Calculated properties

Y2Al5BN8 in #156, under an applied pressure of 9 GPa by PET-OMat-S (machine-learned potential) => V/N 11.2 Å^3/atom
Al, ε_biax = -1.2% in the (110) plane by PBE => total density of states (TDOS) at E_F 0.404 states/eV per atom, average v_F 14.34 10⁵ m/s, strain energy per atom 0.713 meV per atom, average in-plane stress (σ_xx + σ_yy)/2 (tensile > 0) -1.067 GPa
Fe2CoNi in P2/m by PBE => total magnetic moment per atom 1.91 μB/atom
Pb2InNbO6 in #123 by PBE => unit cell dimension a 4.132 Å, c 8.339 Å, ρ_calc 8.375 g/cm^3, avg. NN distance r_NN 2.174 Å
In3P2Sb in #21 by PET-MAD-S 1.6 (machine-learned potential) => modulus of rigidity (Hill average) 26.44 GPa, polycrystalline Young's modulus (Hill) 68.59 GPa, highest phonon frequency at q = 0 for the cell used in the calculation 308.0 cm⁻¹, ΔE relative to the I-4m2 configuration 3.842 meV per atom, polycrystalline Poisson's ratio ν (Hill average) 0.297, Vickers hardness predicted by an empirical model 3.993 GPa
NbW2MoSe8 in #25, ε_biax = -0.75% in the (010) plane by GFN1-xTB (tight binding) => V/N 18.4 Å^3/atom
TaNb2WRu2 in #99 by PBEsol => bulk elastic modulus 259 GPa
Sr2MgWO6 in #87, ε_biax = -1% in the (001) plane by PBE => strain energy per atom 1.803 meV per atom, average in-plane stress (σ_xx + σ_yy)/2 (tensile > 0) -2.276 GPa